Computed values

Task: estimate the PET-OMat-S (machine-learned potential) result for neutral C at an interstitial site (C_{i}) in Y6GaAs2Se3 (C2/m) (relative to the pure elements, supercell of 36 atoms).
Answer: formation energy 1.25 eV

Task: estimate the PET-MAD-S 1.6+D3(BJ) (machine-learned potential) result for the neutral Se vacancy (V_{Se}) (site 3 of 3) in CdSe (R3m) (42-atom supercell, Cd-rich conditions).
Answer: formation energy 1.62 eV

Task: estimate the GGA-PBEsol result for a neutral La-on-Pt antisite (La_{Pt}) (site 4 of 4) in CaLa3Pt8 (R3m) (relative to the pure elements, supercell of 48 atoms) (remark: doubtful).
Answer: formation energy 2.65 eV

Q: What does PET-OMat-S (machine-learned potential) give for a neutral Ga vacancy (site 5 of 6) in In2Ga6AsSb7 (Cm) (48-atom cell, from the pure elements)?
A: The formation energy is 2.30 eV.

Task: estimate the GGA-PBEsol result for the neutral Pd vacancy (V_{Pd}) in Zr4PdAu (P4/mmm) (relative to the pure elements, supercell of 24 atoms).
Answer: formation energy 2.30 eV

Task: estimate the HSE result for the neutral Si vacancy (V_{Si}) (site 7 of 7) in Si7C5 (Pm) (24-atom supercell, C-rich conditions) (remark: doubtful: it includes the strain energy of another functional's geometry).
Answer: formation energy 1.66 eV

Task: estimate the MS-B86bl result for the neutral Sr vacancy (V_{Sr}) in SrNiGe2 (R-3m) (relative to the pure elements, supercell of 32 atoms) (remark: doubtful: it includes the strain energy of another functional's geometry).
Answer: formation energy 2.67 eV

Q: What does r2SCAN+D3(BJ) give for the neutral P vacancy (V_{P}) (site 6 of 7) in Ga4B3P7 (Cm) (relative to the pure elements, supercell of 42 atoms)?
A: The formation energy is 2.94 eV.

Task: estimate the PET-OMat-S+D3(BJ) (machine-learned potential) result for the neutral Zn vacancy (V_{Zn}) (site 2 of 2) in Hg2Zn2SeTe3 (P3m1) (relative to the pure elements, supercell of 32 atoms).
Answer: formation energy 1.84 eV

Task: estimate the PET-OMat-S (machine-learned potential) result for a neutral Pt-on-Al antisite in PtCuAl2 (Fm-3m) (32-atom cell, from the pure elements).
Answer: formation energy -0.20 eV

Q: What does HSE give for the neutral Sc vacancy (V_{Sc}) in Sc2SbBi (R-3m) (relative to the pure elements, supercell of 28 atoms) (remark: doubtful: it includes the strain energy of another functional's geometry)?
A: The formation energy is 3.84 eV.

Task: estimate the r²SCAN result for a neutral Mg-on-Zn antisite (Mg_{Zn}) (site 1 of 3) in MgZn5O6 (C2/m) (relative to the pure elements, supercell of 36 atoms).
Answer: formation energy -2.90 eV

Task: estimate the SevenNet-l3i5+D3(BJ) (machine-learned potential) result for a neutral In-on-Se antisite (In_{Se}) (site 3 of 4) in InGa3Te2Se2 (P3m1) (relative to the pure elements, supercell of 48 atoms).
Answer: formation energy 1.81 eV

Q: What does PET-OMAD-S (machine-learned potential) give for the neutral Zr vacancy (V_{Zr}) (14-fold site) in Zr6PdBi2 (P31m) (relative to the pure elements, supercell of 27 atoms)?
A: The formation energy is 2.19 eV.

Task: estimate the GGA-PBEsol result for a neutral Zn vacancy (2-fold site) in ZnSnSiO5 (Amm2) (48-atom cell, from the pure elements).
Answer: formation energy 4.28 eV

Q: What does HSE give for a neutral Sn vacancy in Mg3CdSn2O8 (C2/m) (28-atom cell, from the pure elements) (remark: doubtful: it includes the strain energy of another functional's geometry)?
A: The formation energy is 10.97 eV.

Task: estimate the r²SCAN result for the neutral Pb vacancy (V_{Pb}) (site 2 of 5) in Pb5Sn3SeTe7 (Cm) (relative to the pure elements, supercell of 48 atoms).
Answer: formation energy 1.54 eV

Q: What does SevenNet-0 (machine-learned potential) give for the neutral Ga vacancy (V_{Ga}) (site 4 of 5) in Ga5AlAs5Sb (Pm) (relative to the pure elements, supercell of 24 atoms)?
A: The formation energy is 1.28 eV.

Q: What does r2SCAN+SOC give for a neutral Y vacancy (next to 3 As and 3 Te) in Y8As3Te4Se (R-3m) (32-atom cell, from the pure elements) (remark: doubtful: it includes the strain energy of another functional's geometry)?
A: The formation energy is 2.23 eV.

Q: What does MS-PBEl give for a neutral Ca vacancy (12-fold site) in Ca3Ag2Al9 (C2/m) (28-atom cell, from the pure elements) (remark: doubtful: it includes the strain energy of another functional's geometry)?
A: The formation energy is 2.55 eV.

Task: estimate the PET-OMat-S (machine-learned potential) result for a neutral Mg-on-vanadium antisite (Mg_{V}) in MgVRu2 (P4/mmm) (relative to the pure elements, supercell of 32 atoms).
Answer: formation energy 1.87 eV

Task: estimate the PET-OMAD-S (machine-learned potential) result for the neutral Cu vacancy (V_{Cu}) (site 1 of 3) in YZr2Cu9 (R-3m) (relative to the pure elements, supercell of 36 atoms).
Answer: formation energy 1.59 eV

Task: estimate the r2SCAN+D3(BJ) result for a neutral Cu vacancy (4-fold site) in Sr2AgCu3As4 (P-4m2) (30-atom cell, from the pure elements).
Answer: formation energy 0.49 eV

Q: What does r²SCAN give for a neutral Sn-on-Zr antisite in ZrRu2Sn (P4/mmm) (32-atom cell, from the pure elements)?
A: The formation energy is 1.82 eV.

Q: What does r²SCAN give for the neutral Pt vacancy (V_{Pt}) (site 3 of 4) in Pt2GeSi (Pmc21) (relative to the pure elements, supercell of 32 atoms)?
A: The formation energy is 1.65 eV.

Q: What does GGA-PBEsol give for a neutral Ge interstitial in SrMgZn2Ge2 (P-3m1) (24-atom cell, from the pure elements) (remark: doubtful)?
A: The formation energy is 1.87 eV.

Q: What does GGA-PBEsol give for a neutral S-on-Te antisite (site 1 of 3) in Cd5SSeTe3 (Cm) (30-atom cell, from the pure elements)?
A: The formation energy is -0.46 eV.

Task: estimate the HSE result for the neutral Cu vacancy (V_{Cu}) in Ba2Au3Cu (Fmmm) (relative to the pure elements, supercell of 36 atoms) (remark: doubtful: it includes the strain energy of another functional's geometry).
Answer: formation energy 0.10 eV

Q: What does GGA-PBEsol give for the neutral Si vacancy (V_{Si}) in fluorite-type NiSi2 (24-atom supercell, Si-rich conditions)?
A: The formation energy is 1.04 eV.

Task: estimate the r²SCAN result for a neutral As interstitial (As_{i}) in Sr2Cu4GeAs3 (P-4m2) (relative to the pure elements, supercell of 30 atoms).
Answer: formation energy 2.91 eV

Task: estimate the DFT-LDA result for the neutral N vacancy (V_{N}) (site 2 of 3) in In3Al2N5 (I-4m2) (relative to the pure elements, supercell of 50 atoms) (remark: doubtful: it includes the strain energy of another functional's geometry).
Answer: formation energy 3.21 eV

Q: What does PET-MAD-S 1.6+D3(BJ) (machine-learned potential) give for a neutral Se-on-S antisite (Se_{S}) (site 1 of 3) in Cd6S5Se (R3) (relative to the pure elements, supercell of 24 atoms)?
A: The formation energy is 0.25 eV.